Crystal	Case	Functional	Remark	Result
isolated neutral Na–Tl diatomic system	state: lowest found, energy reference: free atoms	scalar-relativistic PBE0	not checked against measurements	V(r = 0.6 Å) 756.2 eV; V(r = 0.7 Å) 448.2 eV; V(r = 0.8 Å) 279.8 eV
isolated neutral P–Au diatomic system	state: lowest found, energy reference: free atoms	scalar-relativistic ωB97M-V	not checked against measurements	V(r = 0.25 Å) 10947.9 eV; V(r = 0.3 Å) 7008.0 eV; V(r = 0.35 Å) 4712.9 eV; V(r = 0.4 Å) 3277.6 eV; V(r = 0.45 Å) 2325.2 eV; V(r = 0.5 Å) 1681.4 eV
isolated neutral C–Re diatomic system	state: lowest found, energy reference: free atoms	scalar-relativistic r²SCAN	not checked against measurements; lacks spin-orbit coupling, which matters here	V(r = 0.8 Å) 123.8 eV; V(r = 0.9 Å) 70.16 eV; V(r = 1 Å) 38.49 eV; V(r = 1.1 Å) 19.43 eV; V(r = 1.2 Å) 7.998 eV; V(r = 1.3 Å) 1.149 eV
isolated neutral Cd–Ta diatomic system	state: lowest found, energy reference: free atoms	scalar-relativistic r²SCAN	not checked against measurements; lacks spin-orbit coupling, which matters here	V(r = 1.1 Å) 163.4 eV; V(r = 1.2 Å) 106.0 eV; V(r = 1.3 Å) 69.63 eV; V(r = 1.4 Å) 46.15 eV; V(r = 1.5 Å) 30.79 eV; V(r = 1.6 Å) 20.63 eV
isolated neutral Al–Au diatomic system	state: lowest found, energy reference: free atoms	scalar-relativistic LDA	not checked against measurements	V(r = 1.2 Å) 46.85 eV; V(r = 1.3 Å) 28.60 eV; V(r = 1.4 Å) 16.87 eV; V(r = 1.5 Å) 9.232 eV; V(r = 1.6 Å) 4.204 eV; V(r = 1.8 Å) -1.269 eV
isolated neutral Li–N diatomic system	state: lowest found, energy reference: free atoms	scalar-relativistic LDA	not checked against measurements	V(r = 1.2 Å) 1.250 eV; V(r = 1.3 Å) -0.250 eV; V(r = 1.4 Å) -1.154 eV; V(r = 1.5 Å) -1.658 eV
isolated neutral P–Co diatomic system	state: lowest found, energy reference: free atoms	scalar-relativistic Hartree-Fock	not checked against measurements	V(r = 0.2 Å) 7741.9 eV; V(r = 0.25 Å) 4907.9 eV; V(r = 0.3 Å) 3203.3 eV; V(r = 0.35 Å) 2176.5 eV; V(r = 0.4 Å) 1519.8 eV; V(r = 0.45 Å) 1090.0 eV
isolated neutral Fe–Ge diatomic system	state: lowest found, energy reference: free atoms	scalar-relativistic CCSD(T)	not checked against measurements; less sure, as one determinant describes the pair poorly	V(r = 1.1 Å) 60.60 eV; V(r = 1.2 Å) 37.87 eV; V(r = 1.5 Å) 8.395 eV; V(r = 1.6 Å) 4.628 eV